{"formula": "HfSnO4", "sg": "Cmmm", "xc": "r2SCAN's harmonic phonons, and in part a learned potential's expansion of a structure that it relaxed and DFT didn't", "band-gap ZPR with r2SCAN phonons [meV]": -417, "band gap renormalization at 300 K relative to the static lattice (r2SCAN phonons) [meV]": -485, "band gap temperature coefficient near 300 K (r2SCAN phonons) [meV/K]": -0.479}
{"formula": "Zn2PtO4", "sg": "Imma", "xc": "r2SCAN's harmonic phonons, and in part a learned potential's expansion of a structure that it relaxed and DFT didn't", "band-gap ZPR with r2SCAN phonons [meV]": -222, "band gap renormalization at 300 K relative to the static lattice (r2SCAN phonons) [meV]": -269, "band gap temperature coefficient near 300 K (r2SCAN phonons) [meV/K]": -0.327}
{"formula": "Ag2ZnSnS4", "sg": "I-4", "xc": "r2SCAN's harmonic phonons, and in part a learned potential's expansion of a structure that it relaxed and DFT didn't", "band-gap ZPR with r2SCAN phonons [meV]": -73, "band gap renormalization at 300 K relative to the static lattice (r2SCAN phonons) [meV]": -77, "band gap temperature coefficient near 300 K (r2SCAN phonons) [meV/K]": -0.115}